Compound & Space group & Case & Method & Remark & Result \\
\hline
Mg2Rh3Pt & R-3m & at 2.5 GPa & CHGNet 0.3.0 (machine-learned potential) & - & average volume per atom 17 A^3/atom \\
MnAu₅Ag₂ & #139 & - & LDA & - & net spin moment 0.5 μ_B/atom \\
Ca₆Mg₂CN & #123 & at 2 GPa & HSE06 & - & electronic DOS in a window of about ±0.2 eV centered on the Fermi energy 0.660 states/eV per atom \\
NiGe₂SeTe₂ & #139 & - & PBEsol & not the ground state; doubtful & minimum optical phonon frequency ω_min at the Γ point (imaginary modes negative) -93.31 cm-1 \\